{"formula": "α-cristobalite SiO2(101) with 4.9 single silanols per nm²", "case": "band of the Si-O stretch of O bonded to Hf and Si (one mode per cell) at the reacting site after the step Hf-O-H* + InMe3 → Hf-O-InMe2* + CH4 (earlier: HfCl4 binds at O-H and loses Cl as HCl, then H2O replaces the grafted group's Cl with OH, releasing HCl (three times)), 1.6 nm² cell", "xc": "rev-vdW-DF2", "remark": "the product may have lower forms", "average length of the bonds undergoing the stretching vibration [Å]": 1.621}
{"formula": "polar orthorhombic hafnium oxide", "sg": "Pca2₁, orthorhombic", "case": "Ta substituting for Hf (Ta_Hf), charge -1, spin 1, about C1 symmetry, nucleus: Ta with 7 O at 2.12 to 2.31 Å, part of the defect and with the most spin", "xc": "PBEsol on HSE06 geometries", "remark": "transition-metal guests' couplings missed their lab check; much of the isotropic part may be the PAW potential's error; the PAW potential made test molecules' isotropic parts too large; the electron may be partly the host's own; the orbital term is left out, and may be large; the isotropic part lacks core polarization", "A_iso(¹⁸¹Ta) [MHz]": -261}